Computed values

formula	space group	case	method	remark	surface formation energy [J/m2]
CaPt$_{2}$AlGe	P4/nmm	(100)-oriented surface, 8.2 Å thick	HSE06	doubtful: it includes the strain energy of another functional's geometry	1.06
CaYRh$_{4}$Sn$_{2}$	P$\bar{6}$m2	(11$\bar{2}$0)-oriented surface, 8.9 Å thick	HSE06	doubtful: it includes the strain energy of another functional's geometry	1.31
beta-Co$_{2}$As$_{2}$O$_{7}$	-	(110)-oriented surface, 14.9 Å thick	r2SCAN+rVV10	-	0.61
MgPtNiAl	F-43m	(110) surface, 17.0 Å film	r2SCAN+rVV10	-	1.59